Computed values

| Formula | Case | Method | Remark | Reaction energy with the products still adsorbed, referenced to the separated reactants [eV] | E(separated products) − E(separated reactants) [eV] |
|---|---|---|---|---|---|
| amorphous HfO2 with 6.7 OH per nm² | reaction O-H* + Hf(NMe2)4 → O-Hf(NMe2)3* + HNMe2 (Hf(NMe2)4 = tetrakis(dimethylamido)hafnium) at a full inhibitor layer of benzotriazole (bound by benzotriazole + OH* → C6H4N3* + H2O; 4.2 per nm²), 1.19 nm² cell | rev-vdW-DF2//r2SCAN+rVV10 | not checked against measurements; a surface atom is drawn up, over an unknown barrier; one patch of a glass that a learned potential made | 1.39 | 1.39 |